Simulation summary

Calculations on HfTa$_{3}$Nb$_{2}$N$_{6}$ [Cm] with SevenNet-0 (machine-learned potential) (remark: doubtful: the cell and its end members may not have kept one structure) yield a mixing enthalpy with respect to C2/m HfNb$_{5}$N$_{6}$ and C2/m HfTa$_{5}$N$_{6}$ of -6.254 meV per atom.

Calculations on HfTa$_{2}$Nb$_{3}$N$_{6}$ [Cm] with DFT-r2SCAN (remark: doubtful: it includes the strain energy of another functional's geometry) yield a mixing enthalpy with respect to C2/m HfNb$_{5}$N$_{6}$ and C2/m HfTa$_{5}$N$_{6}$ of -9.406 meV per atom.